First-principles data

At the transition-state theory on rev-vdW-DF2//r²SCAN+rVV10 level, the reaction O-BiCl2* + Sb(SiMe3)3 → O-BiCl(Sb(SiMe3)2)* + SiMe3Cl (ligand swap with a co-reactant; following O-H* + BiCl3 → O-BiCl2* + HCl; the grafted Bi is bonded to one O of the surface) on α-cristobalite SiO2(101) with 4.9 single silanols per nm² (1.63 nm² cell) (remark: not checked against measurements) shows a log₁₀ of the first-order rate constant for reaction from the adsorbed state, in s⁻¹, at 100 °C of 0.4, a log₁₀ of the first-order rate constant for reaction from the adsorbed state, in s⁻¹, at 200 °C of 2.8, a log₁₀ of the first-order rate constant for reaction from the adsorbed state, in s⁻¹, at 300 °C of 4.5 and a log₁₀ of the first-order rate constant for reaction from the adsorbed state, in s⁻¹, at 400 °C of 5.6.